Computed values

With HSE06 hybrid DFT, we obtain for Si on Hf's site next to Si on Hf's site in monoclinic HfO2 (P21/c) (net spin 0 μB at charge -2 and 1 μB at charge -3, in a metastable form at charge -2) (remark: a lower electronic state was found; one charge is never the lowest (negative U); the pair isn't bound at some charges; one vibration describes it poorly; such barriers missed their lab check, and real ones can be far lower) a classical activation energy for electron capture at charge -2, from the CC diagram of 0.66 eV. With r2SCAN meta-GGA, we obtain for Cd on Zr's site in monoclinic ZrO2 (P21/c) (net spin 1 μB at charge -1 and 0 μB at charge -2) (remark: one charge is never the lowest (negative U); such barriers missed their lab check, and real ones can be far lower) a classical activation energy for electron capture at charge -1, from the CC diagram of 1.48 eV.